{"formula": "loss of one H atom from adsorbed NH₃ to the Rh(111) surface, leaving NH₂* and H*, at a CO precoverage of 9.9 per nm²", "case": "lateral cell area: 1.01 nm²", "xc": "RPBE//rev-vdW-DF2", "remark": "not checked against measurements", "reaction energy at infinite separation of the adsorbed species [eV]": 1.10}
{"formula": "elementary step CHCCHC* → CCHC* + CH* on Ir(111) at an O precoverage of 5.8 nm⁻²", "case": "lateral cell area: 1.03 nm²", "xc": "RPBE//rev-vdW-DF2", "remark": "not checked against measurements", "reaction energy at infinite separation of the adsorbed species [eV]": 0.12}